DFT results

[r2SCAN] Cr2Ge (space group P-3m1): maximum magnetic moment on an individual atom = 3.05 Bohr magnetons, μ0M = 0.00 T, FM stabilisation energy against the most favourable competing order = -388 meV per magnetic atom